Simulation summary

compound & space group & system & functional & remark & result \\
\hline
reaction Ir(EtCp)(CO)2* → Ir(cyclo[C(CHCH3)CHCHCHCH])(CO)2* + H* on Ir(111) precovered with 5.6 CO per nm² & - & periodic surface cell of 1.61 square nanometres & optB88-vdW//rev-vdW-DF2 & the same calculation in rev-vdW-DF2 missed its lab check on clean surfaces' barriers; it binds differently on the clean surface & ΔE$_a$,app (covered − clean), with gas-phase reference states 1.12 eV \\
gaseous Y(bipy)(hfac)3 & - & from the crystal with space group P21/c, 8 formula units per primitive cell, hypothetical packing copied from the Dy analogue, an ordered model of a disordered crystal & rev-vdW-DF2 & - & net dipole moment 10.59 D; mean r(Y–O) 2.323 Å; mean r(Y–N) 2.518 Å \\
gas-phase TS for protolytic formation of WH$_2$Cl$_4$ from WHCl$_5$ and H$_2$ with release of HCl & - & reaction path with 2S+1 = 1 & ωB97X-D3(BJ) & - & breaking W–Cl bond length 2.61 Å; W-Cl Mayer bond order (breaking bond) 0.55; breaking H–H bond length 1.07 Å; MBO(H–H) for the bond being broken 0.30; W···H separation in the nascent bond 1.82 Å; Mayer bond order of the forming W-H bond 0.57 \\
bare Rh(111) & - & Cl atom (bonded to 3 Rh of the surface) of reacted NbCl5 (split into Cl4Nb (on Rh) and Cl (on Rh)), coverage 1.01 per nm² & RPBE ΔSCF on r2SCAN+rVV10 geometries & not checked against measurements; other products may be lower & ΔE$_B$(Cl 2p3/2) + Φ(adsorbate-free surface), relative to the average over 5 Cl bonded to Nb in gaseous NbCl$_5$ -2.09 eV \\
gaseous formic acid (HCOOH) & - & O atom (bonded to H and C), isolated molecular species & CCSD(T) with a fixed core hole on r2SCAN+rVV10 geometries & - & shift in O 1s core ionisation energy relative to oxygen attached to 2 H in H$_2$O gas 0.83 eV \\
second transition state in the aqueous cleavage of the Sn-O bond of Sn(OH)3-OSn(OH)3 (a cluster model of SnO2) by NH2OH (by its O) & - & 3 further explicit waters, etchant at 1 mol/L, a path on which the metal first binds the new group; at this point: Sn-O breaks & B3LYP-D4/C-PCM & - & Sn–O(leaving group) distance 3.421 Å; unsigned wavenumber of the imaginary mode 42 cm⁻¹ \\
reaction Al(C2H5)* → Al* + C2H5* on Al/Cu-terminated θ-CuAl2(101) & - & - & rev-vdW-DF2 & - & d(Al–C) at the transition state for the bond being cleaved 2.34 Å; ν‡ (magnitude of the imaginary frequency, fixed slab) 84 cm⁻¹; Q$_{ads}$^TS (Bader, net) -0.32 e; ZPE difference between transition state and initial state -0.04 eV \\
the reaction SiH3Cl* → SiH3* + Cl* on Si-terminated TaSi2(10-12) precovered with 3.9 N(CH3)2 per nm² & - & 1.53 nm² cell & RPBE//rev-vdW-DF2 & the layer rearranges into a higher form than its reference, and a lower one may exist; it binds differently on the clean surface & ΔE$_a$,app (covered − clean), with gas-phase reference states 2.13 eV \\
RhSi & Pnma & Pt migration by the vacancy mechanism, on Si's site, paired with a vacancy of Si, axes b < a < c & optB86b-vdW on r2SCAN geometries & the same calculation in r2SCAN missed its lab check; an upper bound & extrinsic diffusion activation energy (fixed vacancy concentration) 0.19 eV \\
the aqueous oxidation of the Si-Si bond of SiH(OSiH3)(SiH3)-SiH3 (a cluster model of silicon's native oxide) by ClO⁻ & - & 3 further explicit waters, etchant at 1 mol/L, one-step oxidation & LC-ωPBE-D3(BJ)/SMD//B3LYP-D4 & this method missed its lab check & ΔG$_{RC}$ relative to isolated reactants (T = 25 °C) 34.3 kJ/mol; Gibbs energy of the transition state relative to the separated reactants (2 Si-O bonds form, Si-Si breaks and O-Cl breaks, 25 °C) 51.8 kJ/mol; G$_{rel}$ of the product complex (25 °C, reference: infinitely separated reactants) -457.0 kJ/mol \\
rupture of the W–N bond of WO$_2$(OH)-NHWO$_2$OH (a molecular model of the oxidised surface of tungsten nitride) by the HF$_2$⁻ anion in water & - & 3 additional explicit water molecules, 1 M etchant, pathway in which the metal first binds the incoming group & LC-ωPBE-D3(BJ)/SMD//B3LYP-D4 & this method missed its lab check; the change with temperature is unreliable; the metal has fewer neighbors than in many solids, so may react far more easily than its film; the metal may hold too few waters; ωB97M-V's barriers on metals are below measured ones; forms with a further bridge, which can be much lower, were left out & log10 of the Eyring rate constant per bond (s⁻¹) at 80 °C and 1 M etchant 7.8 \\
bulk GaN (P63mc) in which tin occupies 6.25% of the nitrogen positions (impurity density 2.7×10²¹ cm⁻³) & - & periodic dopants in charge state q = 0, undoped lattice parameters from r2SCAN, w/o SOC & HSE06 on r2SCAN geometries & not checked against measurements; one dopant per cell can't show mixed charge states & ratio of free-carrier concentration in the host bands to dopant concentration 0.00 \\
surface step Si$_3$H$_8$* → SiH$_3$SiH$_2$* + SiH$_3$* on Si-terminated tetragonal MoSi$_2$(112) with a preadsorbed Cl coverage of 8.1 nm⁻² & - & periodic surface cell of 1.24 square nanometres & rev-vdW-DF2 & this method missed its lab check on clean surfaces' barriers; the layer has a lower arrangement that the search missed; the surface itself rearranges; the layer rearranges into a higher form than its reference, and a lower one may exist; may include a further rebuilding of the surface; DFT didn't follow the whole path & apparent activation energy relative to the gas-phase reactant 2.30 eV; ΔE$_a$,app (covered − clean), with gas-phase reference states 2.32 eV \\
bixbyite indium oxide & Ia$\bar{3}$, cubic & $\mathrm{Ni_{i}}$, q = +4, without phonon-carrier scattering & HSE06 (partly with r2SCAN force constants) + T-matrix and Boltzmann transport & the same calculation in r2SCAN missed its lab check on dopants that give free carriers; the defect's scattering is probably a little low & defect concentration n$_d$ that lowers κ$_L$ by 10% at 300 K 1.1e+19 per cm³; defect concentration n$_d$ that lowers κ$_L$ by 50% at 300 K 1.9e+20 per cm³ \\
Si(NH$_2$)$_2$(OH)-NHSiH$_3$ + NH$_2$OH (via O) in aqueous solution, Si-N bond cleavage (silicon nitride cluster model) & - & 3 added explicit waters, c(etchant) = 1 mol/L, along the associative path & ωB97M-V/SMD//B3LYP-D4 & this method missed its lab check; a deeper minimum may come first, from which it would be higher; ωB97M-V's Si-N barriers are far below those from measured etch rates & in vacuo electronic energy contribution to the free energy of activation at 25 °C 88.7 kJ/mol; implicit solvation contribution to the free energy barrier at 25 °C -96.2 kJ/mol; zero-point energy contribution to the Gibbs free energy of activation at 25 °C 15.1 kJ/mol; ΔH$_{therm}$ contribution to ΔG‡(25 °C) -0.8 kJ/mol; −TΔS‡ at 25 °C 53.4 kJ/mol \\
ruthenium (Ru) & Fm$\bar{3}$m, cubic & (111)[11$\bar{2}$] shear with a fixed superimposed hydrostatic pressure of 8 GPa, other stresses relaxed to their hydrostatic values, stress and strain in excess of the hydrostatic preload & r²SCAN & past the first instability in r2SCAN & frequency of the softest non-translational phonon mode in a small supercell under 10.5% shear strain (negative values denote imaginary modes) -0.88 THz; frequency of the softest non-translational phonon mode in a small supercell under 14% shear strain (negative values denote imaginary modes) -3.06 THz; frequency of the softest non-translational phonon mode in a small supercell under 21% shear strain (negative values denote imaginary modes) -5.34 THz \\
interstitial H near the interface of SiO2 on Ge(001) & - & 5.6 Å into the amorphous SiO2 from interface 2, bonded to 1 O at charge +1, bonded to 1 Si at charge -1 & TASK & one site in one model; one charge is only metastable; the same calculation in HSE06 missed its lab check & 0/-1 trap level above the germanium valence band edge -0.47 eV \\
otherwise hydrogen-terminated diamond(111) & - & reaction H(g) + CH3* → CH4(g) (abstraction by a radical) at a surface C atom, next to an H-covered C atom, in-plane cell area 0.88 nm² & transition-state theory on r2SCAN+rVV10 & this method missed its lab check on barriers & base-10 logarithm of the per-site rate (s⁻¹, per free site) of barrier crossing from the gas at 1 Torr and 700 °C 0.4; base-10 logarithm of the per-site rate (s⁻¹, per free site) of barrier crossing from the gas at 1 Torr and 900 °C 1.2; base-10 logarithm of the per-site rate (s⁻¹, per free site) of barrier crossing from the gas at 1 Torr and 1100 °C 1.9 \\
amorphous Ga2O3 & - & Ga atom (bonded to 4 O; 3.63 Å from the defect) at interstitial H (charge -1; as a hydroxyl; nearest metals Ga at 2.4 Å, Ga at 2.5 Å, Ga at 2.7 Å, Ga at 2.9 Å and Ga at 3.2 Å) & r²SCAN & such values missed their lab check; a learned potential made the glass; metals trap two of the electrons; includes a lasting rearrangement of the glass & C_Q (e²qQ/h) of ⁷¹Ga 7.8 MHz; EFG asymmetry parameter η 0.62 \\
(10$\bar{1}$4)-oriented MgCl$_2$ surface & - & reaction Mg* + 2 Cl* + 2 CNCH3(g) → Mg vacancy + MgCl2(CNCH3)2(g) at a top Mg atom (originally bonded to 5 Cl), in-plane supercell area: 1.56 nm2 & r2SCAN+rVV10 & not checked against measurements & overall energy of reaction per atom etched 1.44 eV \\
Pt_2 cluster on the hydroxylated ($\bar{1}$11) surface of monoclinic HfO$_2$ with 2.3 nm⁻² terminal OH and 2.3 nm⁻² bridging OH & - & - & r2SCAN+rVV10 & this method missed its lab check; reactions weren't searched for, so a lower one may exist & energy of the surface-bond-breaking configuration relative to the lowest-energy intact configuration -0.09 eV \\
sublimation Ag2(C10H19N2)2(s) → Ag2(C10H19N2)2(g) (C10H19N2 has SMILES CC(C)(C)N=C1CCC(C)(C)[N-]1) & - & crystal of discrete molecules packed in P21/c, 2 f.u. in the primitive cell & rev-vdW-DF2 & this method missed its lab check on differences between like compounds & change in zero-point vibrational energy (ZPVE) upon sublimation -0.7 kJ/mol \\
gaseous Cr(C6H6) & - & name: (benzene)chromium & binary-encounter-Bethe (BEB) theory on Hartree-Fock orbitals with an ωB97M-V threshold & not checked against measurements & maximum total EI cross section 16.8 Å²; electron impact energy at maximum σ$_{ion}$ 72 eV \\
gaseous ZrCl3I & - & name: trichloroiodozirconium & G0W0@ωB97X-D3(BJ)//ωB97X-D3(BJ) & not checked against measurements & IE of occupied level 7, numbered from the top with degenerate levels merged 21.1 eV; IE of occupied level 8, numbered from the top with degenerate levels merged 24.8 eV; IE of occupied level 9, numbered from the top with degenerate levels merged 38.9 eV \\